First-principles data

crystal & space group & method & remark & density of states N(E) averaged over approximately E$_{F}$ ± 0.4 eV [states/eV per atom] \\
\hline
Zn$_{2}$Ta & P6$_{3}$/mmc, no. 194 & PBE & doubtful & 0.506 \\
Ge$_{2}$As$_{2}$Te$_{5}$ & P3m1, no. 156 & LDA & - & 0.302 \\